compound; symmetry; system; functional; volume [Å³ per atom]
Ti3Si5Ge; C2; under uniaxial strain of -0.75% in the [100] direction; PBEsol; 14.0